crystal & space group & system & method & remark & result \\
\hline
the aqueous oxidation of the Ge-Ge bond of Ge(OH)F2-GeH3 (a cluster model of germanium) by H2O2 & - & 3 further explicit waters, etchant at 1 mol/L, a second alternative to the lowest path found, multistep oxidation & ωB97M-V/SMD//B3LYP-D4 & this method missed its lab check; ωB97M-V's barriers for Ge and SiGe are far above those from measured etch rates & Gibbs energy barrier at 25 °C (largest rise from the reactants or any minimum reached first) 122.1 kJ/mol \\
bare GaN(10-10) & - & Al atom (bonded to 3 Cl, and to 2 N and Ga of the surface) of intact adsorbed AlCl3, coverage 1.01 per nm² & PBEsol ΔSCF on r2SCAN+rVV10 geometries & its lab check passed, but had no case like this; its calibration, in a metal, may not carry over; at best metastable, as a reacted form is lower & core-level Al 2p3/2 binding energy (from the vacuum level of the adsorbate-free surface, calibrated to one measured line) 79.85 eV \\
orthorhombic dimolybdenum carbide & No. 60 & V solute, rich limits set by the pure elements or spontaneous vacancies, ignoring other compounds & r2SCAN & not checked against measurements & equilibrium activation energy of diffusion as an interstitial, from its most stable site (Mo-rich) 5.75 eV; equilibrium activation energy of diffusion as an interstitial, from its most stable site (C-rich) 6.01 eV \\
bare (0001)-oriented Ru & - & band of the symmetric Si-C stretch of CH3 bonded to Ru and Si (one mode per cell) at the reacting site before the step Cl* + SiMe3* → SiMe3Cl (earlier: SiMe3Cl dissociates at its bond to Cl), 1.0 nm² cell & r2SCAN+rVV10 & not checked against measurements & infrared intensity (per cell, field normal to the surface) 1.2 km/mol \\
ZrSSe (S-Zr-Se from the bottom) on GaSe bilayer with the GaSe layer on AbbA and the ZrSSe layer on CaB sites & - & sites lettered from the bottom, anions in capitals, strained to a common lattice & rev-vdW-DF2 & not checked against measurements & valence band maximum relative to the vacuum above -5.989 eV; conduction band minimum relative to the vacuum above -5.369 eV \\
CuBr(110) & - & reaction Cu(PMe3)* + Br* → Cu vacancy + CuBr(PMe3)(g) at a top Cu atom (originally bonded to 3 Br), 1.78 nm² cell & r2SCAN+rVV10 & not checked against measurements; the whole slab distorted, so it may not be the real surface & desorption energy of the etch product 1.83 eV \\
bare (110)-oriented RuAl surface & - & ordered monolayer of the phosphonic acid C2H7O3P (R-PO(OH)2 → RPO3H* + ½ H2, R = ethyl), 3.19 molecules per nm², 2 per cell & r2SCAN+rVV10 on rev-vdW-DF2 geometries & not checked against measurements; r2SCAN+rVV10's magnetism here may be an artefact & reaction energy per molecule (from the uncoated surface and the gas, negative if favourable) -2.18 eV; work function of the uncoated surface 4.82 eV \\
(0001) face of β-Si$_3$N$_4$ bearing 6.0 NH$_2$ and 6.0 NH per 100 Å² & - & reaction N-Zr(NH2)(NMe2)2* + NH3 → N-Zr(NH2)2(NMe2)* + HNMe2 (co-reactant's ligand exchange; following N-H* + Zr(NMe2)4 → N-Zr(NMe2)3* + HNMe2 and then N-Zr(NMe2)3* + NH3 → N-Zr(NH2)(NMe2)2* + HNMe2; the grafted Zr is bonded to one NH and one NH2 of the surface), 1.50 nm² cell & transition-state theory on HSE06-D3(BJ)//r2SCAN+rVV10 with a ωB97M-V cluster correction & r2SCAN+rVV10 missed its lab check on barriers & log10 of the rate constant of crossing the barrier in s⁻¹ (from the adsorbed state, 300 °C) 6.0; log10 of the rate constant of crossing the barrier in s⁻¹ (from the adsorbed state, 400 °C) 7.1 \\